[MS0] Sn2S2SeTe [#156], +1% uniaxial strain along [1-100], other dimensions held: theoretical Eg = 0.00 eV